DFT results

We ran PBEsol+SOC on LaCe<sub>3</sub>In<sub>2</sub>Ge<sub>4</sub> (Amm2, orthorhombic) and found that its density of states within about 0.4 eV of the Fermi level is 2.424 states/eV per atom, its largest spin moment on one atom is 0.565 μB, its largest orbital moment on one atom, in size is 0.654 μB and its energy of mixing from La2InGe2 and Ce2InGe2 in the P4/mbm structure is 3.684 meV/atom. When Mo on the Sb site (Mo<sub>Sb</sub>) (site 2 of 2) in La<sub>8</sub>Sb<sub>5</sub>Te (I-4, tetragonal) (on 1 of 10 sublattice sites) is calculated with MVS, the density of states within about 0.4 eV of the Fermi level is 0.821 states/eV per atom. We ran r²SCAN+SOC on In substituting for Sc in ScSnTe (P4/nmm) (1 in 8) and found that its density of states within about 0.4 eV of the Fermi level is 0.480 states/eV per atom. When B on the Te site (B<sub>Te</sub>) in Nb<sub>5</sub>Te<sub>4</sub> (I4/m, tetragonal) (on 1 of 12 sublattice sites) is calculated with OFR2, the density of states within about 0.4 eV of the Fermi level is 0.581 states/eV per atom. We ran SCAN+rVV10 on a neutral Se-on-Sn antisite defect (Se<sub>Sn</sub>) (site 2 of 2) in TaTi<sub>2</sub>Sn<sub>2</sub>Se<sub>10</sub> (P3m1, trigonal) (45-atom supercell) and found that its density of states within about 0.4 eV of the Fermi level is 0.291 states/eV per atom. When Mn<sub>2</sub>Al<sub>5</sub> (R-3m, rhombohedral) is calculated with mTASK, the density of states within about 0.4 eV of the Fermi level is 0.344 states/eV per atom. When the neutral N interstitial (N<sub>i</sub>) in Fe<sub>6</sub>Al<sub>2</sub>B (P-62m, hexagonal) (27-atom supercell) is calculated with DFT-HSE06, the density of states within about 0.4 eV of the Fermi level is 0.277 states/eV per atom, the spin polarisation near the Fermi level is -38.74 %, the net spin moment of the cell is 45.59 μB and the largest spin moment on one atom is 2.851 μB. We ran AM05 on Ca substituting for Sr in infinite-layer SrCuO2 (P4/mmm) (1 in 8) and found that its density of states within about 0.4 eV of the Fermi level is 0.254 states/eV per atom. When S substituting for P (9-fold site) in Ca2Ni12P7 (P-6) (1 in 14) is calculated with HSE12, the density of states within about 0.4 eV of the Fermi level is 0.322 states/eV per atom. We ran DFT-HSE06 on Pb on the In site (Pb<sub>In</sub>) in Au<sub>4</sub>Zn<sub>3</sub>In (Pmma, orthorhombic) (on 1 of 4 sublattice sites) and found that its density of states within about 0.4 eV of the Fermi level is 0.223 states/eV per atom. We ran DFT-PBEsol on W<sub>2</sub>Si (Fddd, orthorhombic) and found that its density of states within about 0.4 eV of the Fermi level is 0.497 states/eV per atom. We ran DFT (LDA) on Mg on the Cu site (Mg<sub>Cu</sub>) in B2 PdCu (Pm-3m, cubic) (on 1 of 16 sublattice sites) (remark: doubtful) and found that its density of states within about 0.4 eV of the Fermi level is 0.880 states/eV per atom.